First-principles data

1. TaPt4Zn3 (space group P4/mmm): DFT (r2SCAN) average DOS within approximately ±0.4 eV of the Fermi level 0.333 states/eV per atom